First-principles data

[PET-MAD-S 1.6 (machine-learned potential)] cubic CdZn3S4 [P-43m]: shear modulus (Hill average) = 27.98 GPa, Young's modulus (Hill average) = 74.13 GPa, elastic constant C11 = 93.32 GPa, elastic constant C12 = 59.04 GPa, elastic constant C44 = 38.87 GPa
[r2SCAN+rVV10] rhombohedral PbCdI4 [R-3m] (remark: without LO-TO splitting): highest zone-center phonon = 139 cm⁻¹